First-principles data

We ran r²SCAN+rVV10 on Ag₂NiCu (P4/mmm, no. 123) and found that its E_f is 0.23 eV/atom.